First-principles data

With DFT (r2SCAN), we obtain for tetragonal BaMgPF (P4/nmm, #129) an electron density-of-states effective mass of 0.55 m_0, an effective conduction band density of states (300 K) of 1e+19 cm^-3, an energy distance from the lowest conduction band to the next of 0.50 eV, an effective mass of holes of 0.94 m_0, a hole density-of-states effective mass of 4.7 m_0 and an effective valence band density of states (300 K) of 2.5e+20 cm^-3.